compound  symmetry  system  experiment  functional  result
1T-tantalum diselenide  P-3m1, trigonal  uniaxial [1-100] strain of +2%  -  r2SCAN+D3(BJ)  density of states within about 0.2 eV of the Fermi level 0.541 states/eV per atom; mean Fermi velocity 5.082 10⁵ m/s; energy relative to the unstrained cell 3.611 meV/atom; uniaxial stress, positive in tension 2.474 GPa
dimanganese arsenide  P4/nmm, tetragonal  -  ordered moment 3.5 μB (Cu2Sb (C38) type, for Mn, 298 K, B site, neutron diffraction)  PBEsol+SOC  density of states within about 0.2 eV of the Fermi level 0.612 states/eV per atom; largest spin moment on one atom 2.882 μB; largest orbital moment on one atom, in size 0.023 μB